unpassivated, adsorbate-free Si(001) surface, 2×1, reaction SiHCl3(g) → SiHCl2* + Cl* (dissociative adsorption; the two halves go to the two atoms of one dimer) at whichever two nearby dimer atoms give the lowest path (bare Si and bare Si), 2.36 nm² cell by r2SCAN+rVV10 => length of the newly formed Si-Si bond in the product 2.33 angstrom, formed Cl-Si bond length in the final state (FS) 2.08 angstrom